First-principles data

| compound | system | functional | remark | min. Al-N bond distance [Å] | length of the longest aluminum–nitrogen bond [Å] | surface–adsorbate Al–Cl bond length [Å] |
|---|---|---|---|---|---|---|
| pristine AlN (101̄0) facet | surface Al atom (bonded to 3 N, and to Cl of the adsorbate; level with the adsorbate-free surface's top heavy atom) beside reacted SiHCl3 (split into Cl2HSi (on Al and N) and Cl (on Al)), surface coverage 1.08 nm⁻² | r2SCAN+rVV10 | other products may be lower | 1.85 | 1.98 | 2.16 |